DFT results

Crystal; Symmetry; Method; Theoretical band gap [eV]
ordered In0.5Al0.5P0.75As0.25; P-4m2; HSE12s; 1.89